Compound; Symmetry; System; Theory; Remark; Result
Cu3VTeS3; R3m; -; r2SCAN; -; "Cu root mean square displacement (1D RMSD) at 298 K 0.111 Å; V root mean square displacement (1D RMSD) at 298 K 0.079 Å; Te root mean square displacement (1D RMSD) at 298 K 0.096 Å; S root mean square displacement (1D RMSD) at 298 K 0.095 Å"
Sr2Pt3O8; #12; -; r²SCAN+SOC; The undoped crystal's own electrons and holes change the coefficient by 10 μV/K or more up to 10¹⁸ per cm³ at 900 K, and the second set's often at heavier doping and lower temperature too. Those values hang on the gap, and on giving electrons and holes the same relaxation time. r2SCAN usually makes a gap too narrow. HSE06 gives these bands a gap of 2.90 eV; "intrinsic electrical conductivity in the most conductive direction divided by the relaxation time at 900 K 0.0013 ×10¹⁸ per Ω m s; second-highest principal conductivity over scattering time at 900 K without doping 0.0011 ×10¹⁸ per Ω m s; electrical conductivity divided by relaxation time (undoped, third-best conducting axis, 900 K) 0.00065 ×10¹⁸ per Ω m s"
Ba4RhSbO8; Cmmm; -; r2SCAN; -; "dimensionless Fröhlich coupling strength for electrons 2.65; electron polaron binding energy 146 meV; polaron effective mass m*p (electron) 2.1 mₑ; hole Fröhlich coupling constant 4.02; Eb (hole polaron) 227 meV; hole effective mass including the polaron correction 7.2 mₑ"
TiPdGe; #62; electrons as charge carriers; HSE06+SOC; -; "maximum PF/τ at 300 K 5.6 ×10¹⁰ W/(m K² s); maximum PF/τ at 600 K 12 ×10¹⁰ W/(m K² s); maximum PF/τ at 900 K 13 ×10¹⁰ W/(m K² s)"
La3BeCrS7; #173; -; r2SCAN; -; "Be–S nearest-neighbor distance 2.10 Å; Cr–S nearest-neighbor distance 2.42 Å; La–S nearest-neighbor distance 2.80 Å"
SnO(SO4); #15; electrons as charge carriers; r²SCAN+SOC; -; "Seebeck coefficient α for a doping density of 1e+18/cm³ at 900 K -578 μV/K; Seebeck coefficient α for a doping density of 1e+19/cm³ at 900 K -381 μV/K; Seebeck coefficient α for a doping density of 1e+20/cm³ at 900 K -193 μV/K; Seebeck coefficient α for a doping density of 1e+21/cm³ at 900 K -63 μV/K"
AsS2; #4; -; r²SCAN+rVV10; -; "phonon cut-off frequency ν_max 493 cm^-1; centroid of the phonon DOS 214 cm^-1; Debye temperature θD from the average phonon frequency 411 K; max. phononic bandgap width 85 cm^-1; zero-point vibrational energy (ZPVE) 39.9 meV atom⁻¹; specific isochoric heat capacity cv at T = 298 K 0.482 kJ/(kg K)"
Cs3B6H12S4Br; P63mc; at 300 K; r2SCAN; -; "phonon frequency below which 50% of the heat is carried 25 cm^-1; phonon frequency below which 90% of the heat is carried 61 cm^-1"
Mg2InSbO6; R3; -; r2SCAN; -; "Mg root mean square displacement (1D RMSD) at 0 K 0.049 Å; In root mean square displacement (1D RMSD) at 0 K 0.032 Å; Sb root mean square displacement (1D RMSD) at 0 K 0.028 Å; O root mean square displacement (1D RMSD) at 0 K 0.052 Å"
PdSnS; #198; -; r2SCAN; -; "Pd root mean square displacement (1D RMSD) at 298 K 0.072 Å; Sn root mean square displacement (1D RMSD) at 298 K 0.080 Å; S root mean square displacement (1D RMSD) at 298 K 0.079 Å"
NaCl; -; -; r2SCAN; -; "Na root mean square displacement (1D RMSD) at 298 K 0.140 Å; Cl root mean square displacement (1D RMSD) at 298 K 0.128 Å"
MgAl10O16; #160; -; r2SCAN; -; "frequency of the most intense Raman mode 254 cm^-1; percentage contribution of the strongest mode to the total integrated Raman intensity 11; scattering efficiency of the most intense Raman band 3.0 ×10⁻⁹ per cm per sr; Raman efficiency summed over all modes 28 ×10⁻⁹ per cm per sr; average electronic dielectric constant 2.96"
BiInSe2; #160; hole transport; r²SCAN+SOC; The undoped crystal's own electrons and holes change the coefficient by 10 μV/K or more up to 10¹⁸ per cm³ at 300 K, up to 10¹⁹ at 600 K and up to 10²⁰ at 900 K, and the second set's often at heavier doping and lower temperature too. Those values hang on the gap, and on giving electrons and holes the same relaxation time. r2SCAN usually makes a gap too narrow. HSE06 gives these bands a gap of 0.20 eV; "Seebeck coefficient α for a doping density of 1e+18/cm³ at 600 K 82 μV/K; Seebeck coefficient α for a doping density of 1e+19/cm³ at 600 K 288 μV/K; Seebeck coefficient α for a doping density of 1e+20/cm³ at 600 K 204 μV/K; Seebeck coefficient α for a doping density of 1e+21/cm³ at 600 K 87 μV/K"
RbAu3S2; #164; -; r²SCAN+rVV10; -; "mean force-constant self-term for Rb 16 N/m; mean force-constant self-term for Au 120 N/m; mean force-constant self-term for S 156 N/m"
Na2BaMg(PO4)2; #147; electrons as charge carriers; HSE06+SOC; -; "maximum PF/τ at 300 K 2.8 ×10¹⁰ W/(m K² s); maximum PF/τ at 600 K 7.9 ×10¹⁰ W/(m K² s); maximum PF/τ at 900 K 14 ×10¹⁰ W/(m K² s)"
MnSO3; #148; -; r²SCAN+U; -; total magnetic moment per atom 0.00 Bohr magnetons per atom
MgGa2Te4; #121; -; r²SCAN+rVV10; without LO-TO splitting; ω_max(Γ) 264 cm^-1
Na3CaMg3AlF14; #166; electrons as charge carriers; r²SCAN+SOC; -; "Seebeck coefficient α for a doping density of 1e+18/cm³ at 900 K -561 μV/K; Seebeck coefficient α for a doping density of 1e+19/cm³ at 900 K -364 μV/K; Seebeck coefficient α for a doping density of 1e+20/cm³ at 900 K -176 μV/K"
FeVF6; R-3; at 300 K; r²SCAN+U; -; "phonon frequency below which 50% of the heat is carried 80 cm^-1; phonon frequency below which 90% of the heat is carried 267 cm^-1"
Sr4Al6O12S; #217; -; r2SCAN; -; "C11 123 GPa; C12 72.8 GPa; C44 38.9 GPa"
BaMg2Al2N4; Cm; holes; HSE06+SOC; -; "maximum PF/τ at 300 K 10 ×10¹⁰ W/(m K² s); maximum PF/τ at 600 K 29 ×10¹⁰ W/(m K² s); maximum PF/τ at 900 K 44 ×10¹⁰ W/(m K² s)"
CsCrV2O7; #13; at 600 K; r²SCAN+U; -; "phonon frequency below which 50% of the heat is carried 74 cm^-1; phonon frequency below which 90% of the heat is carried 365 cm^-1"
MoO(PO4); #85; -; r²SCAN+U+rVV10 and HSE06; -; εs 8.3
CdAl4As4S; #160; electrons as charge carriers; r²SCAN+SOC; -; "Seebeck coefficient α for a doping density of 1e+18/cm³ at 300 K -476 μV/K; Seebeck coefficient α for a doping density of 1e+19/cm³ at 300 K -281 μV/K; Seebeck coefficient α for a doping density of 1e+20/cm³ at 300 K -115 μV/K; Seebeck coefficient α for a doping density of 1e+21/cm³ at 300 K -24 μV/K"
Cd2Os(CN)6; P-31m; -; HSE06; -; "ε∞ 3.60; refractive index 1.90; birefringence 0.132; below-gap reflectance 0.096; electronic polarizability volume 25.7 Å³ per formula unit"
NaGdCl4; #2; -; r²SCAN+rVV10; -; ΔHf -2.50 eV/atom
Mg2VWO6; P1; -; r²SCAN+U and HSE06; signs depend on the cell's orientation; "piezo constant e31 0.51 C m⁻²; piezo constant e32 0.17 C m⁻²; piezo constant e33 -0.45 C m⁻²; piezo constant e34 -0.31 C m⁻²; piezo constant e35 -0.25 C m⁻²; piezo constant e36 0.16 C m⁻²"
NaOH·H2O; #61; -; r²SCAN+rVV10; -; "Na rms displacement from equilibrium along a, ⟨u_a²⟩^(1/2), at 298 K 0.131 Å; b-axis RMS displacement of Na at 298 K 0.149 Å; root mean square atomic displacement (Na, ∥ c, 298 K) 0.127 Å; O rms displacement from equilibrium along a, ⟨u_a²⟩^(1/2), at 298 K 0.136 Å; b-axis RMS displacement of O at 298 K 0.157 Å; root mean square atomic displacement (O, ∥ c, 298 K) 0.129 Å"
β-KBiSe2; -; at 300 K; r²SCAN+rVV10; -; "phonon frequency below which 50% of the heat is carried 51 cm^-1; phonon frequency below which 90% of the heat is carried 123 cm^-1"
SrSn3Se4; #6; -; HSE06+SOC; -; "Seebeck coefficient α at 600 K without doping -17 μV/K; Seebeck coefficient α at 900 K without doping -36 μV/K"
Hg2SO4; #13; electrons as charge carriers; r²SCAN+SOC; -; "Seebeck coefficient α for a doping density of 1e+18/cm³ at 300 K -389 μV/K; Seebeck coefficient α for a doping density of 1e+19/cm³ at 300 K -200 μV/K; Seebeck coefficient α for a doping density of 1e+20/cm³ at 300 K -62 μV/K"
Li4Ba; #194; -; r2SCAN; -; phonon energy at 50% accumulation of the 77 K electrical resistivity 6.5 meV